Simulation summary

Rb2SnBr2Cl4 (I4/mmm, tetragonal) / HSE06 / energy of mixing from Rb2SnBr6 and Rb2SnCl6 in the Fm-3m structure 3.731 meV/atom